First-principles data

## TaRu2Ge (tantalum ruthenium germanide), (100) film, film thickness ~8 Å, plane indexed on the ordered lattice, Cu replacing the outermost Ru atoms
hybrid DFT (HSE06) results
density of electronic states g(E) within roughly 0.2 eV on either side of the Fermi level: 0.386 states/eV per atom

## Ba2CaFeSe6 (space group C2/m)
DFT (PBEsol) results
mean atomic volume: 27.2 A^3/atom